DFT results

At the r2SCAN+U+rVV10 shifted to the HSE06 gap level, ordered K<sub>0.5</sub>Na<sub>0.5</sub>FeBr<sub>4</sub> (space group P-3, #147) shows a static refractive index n(0) of 1.88, an optical permittivity ε<sub>opt</sub> of 3.52, a refractive index at a wavelength of 589 nm of 1.98, an optical anisotropy Δn in the long-wavelength limit of 0.010, a birefringence Δn at 589 nm of 0.010 and a ν<sub>d</sub> of 8.9.
According to r2SCAN+U shifted to the HSE06 gap, K2FePt2O6 (space group C2/m) has a static refractive index n(0) of 2.23, an optical permittivity ε<sub>opt</sub> of 4.99, a refractive index at a wavelength of 589 nm of 2.36, an optical anisotropy Δn in the long-wavelength limit of 0.350, a birefringence Δn at 589 nm of 0.475 and an energy at which direct absorption first reaches 1 per micrometre of 1.87 eV.